First-principles data

ZrSiO4 (I41/amd) by DD-RSH-CAM with spin-orbit coupling → calculated DD-RSH-CAM direct–fundamental gap difference Eg,dir − Eg 0.33 eV
NaLiTe (P-62m) by DD-RSH-CAM with spin-orbit coupling → calculated DD-RSH-CAM direct–fundamental gap difference Eg,dir − Eg 0.02 eV
K3ZnH5 (I4/mcm) by DD-RSH-CAM with spin-orbit coupling → calculated DD-RSH-CAM direct–fundamental gap difference Eg,dir − Eg 0.05 eV